Formula & Space group & System & Functional & Result & lab value \\
\hline
GeSb2Se4 & I-4m2, #119 & - & DFT (PBE) & ΔH_f -0.13 eV atom⁻¹ & - \\
tetragonal barium titanium oxide & P4mm, #99 & - & r²SCAN+D3(BJ) & theoretical minimum vertical band gap 2.660 eV & smallest direct gap 3.05 eV (tetragonal, single crystal, 298 K, from k^2 extrapolation, optical absorption edge) \\
Hg2AsI & R3m, #160 & (0001)-plane biaxial strain: +0.8% & DFT (PBEsol) & density of states N(E) averaged over approximately E_F ± 0.2 eV 0.089 states/eV per atom; E_strain 1.108 meV/atom; average of the two in-plane principal stresses (tension taken as positive) 0.673 GPa & - \\
BaPb2P2 & P-3m1, #164 & - & DFT (PBEsol) & volume per atom 29.9 Å3/atom & - \\
Re3Co3Pt2 & P-6m2, #187 & - & DFT (PBE) & magnetic moment 0.34 Bohr magnetons per atom & - \\
HfPd5 & F-43m, #216 & - & SevenNet-0 (machine-learned potential) & Hill-averaged shear modulus G_H 31.76 GPa; E_VRH 89.01 GPa; elastic modulus C11 182.2 GPa; elastic modulus C12 133.9 GPa; elastic modulus C44 38.15 GPa & - \\
YAgO3 & P6_3cm, #185 & - & PET-OMat-S (machine-learned potential) & volume per atom 14.0 Å3/atom & - \\
face-centered cubic gold & - & - & DFT (PBE) & B_0 140 GPa & bulk modulus 173 GPa (fcc, 293 K, adiabatic, from elastic moduli) \\
VSnTe4 & P2/m, #10 & - & PBE+D3(BJ) & ΔH_f -0.18 eV atom⁻¹ & - \\
TaNbN2 & P2/m & - & PET-OMAD-S (machine-learned potential) & lowest ω_opt(Γ) (< 0 if imaginary) -211.0 1/cm & - \\
ThZn2 & P6/mmm, #191 & +2.4% shear deformation between [1-100] and [11-20] & PET-MAD-S 1.6 (machine-learned potential) & E_strain 1.949 meV/atom; shear stress component 1.181 GPa & - \\
ZrTiSeS3O2 & - & two-dimensional (2D) nanosheet, biaxial in-plane strain ε = +2% & DFT (PBEsol) & theoretical minimum vertical band gap 0.847 eV & - \\
TaGe & I-4m2 & - & DFT (PBEsol) & density of states N(E) averaged over approximately E_F ± 0.2 eV 0.561 states/eV per atom; mean Fermi speed 5.922 10⁵ m/s & - \\
SrFCl & P4/nmm, #129 & same cell size and shape as SrFBr & HSE06 hybrid DFT & theoretical minimum vertical band gap 6.767 eV & - \\
ZnScAlO4 & Imma, #74 & - & r2SCAN meta-GGA & electron band mass 0.39 mₑ & - \\
Mg3SSe2 & Imm2, #44 & - & DFT (PBEsol) & lowest ω_opt(Γ) (< 0 if imaginary) 69.45 1/cm; average ε_∞ 4.542; n_avg (long-wavelength limit, mean over directions) 2.131 & - \\